First-principles data

C24H24O2S6 (space group P-1) was studied in r2SCAN+rVV10, where its electron effective mass equals 2.50 m_e.

Within r2SCAN meta-GGA, trigonal ordered Na$_{0.5}$Li$_{0.5}$NbO$_2$ (space group P$\bar{3}$m1) is found to have an electron effective mass of 2.30 m_e.

Within r2SCAN+rVV10, rhombohedral Rb$_2$ScGaBr$_6$ (space group R$\bar{3}$) is found to have an electron effective mass of 2.00 m_e.

Within r2SCAN+U, UMoO5 (space group Pcca) is found to have an electron effective mass of 12.00 m_e.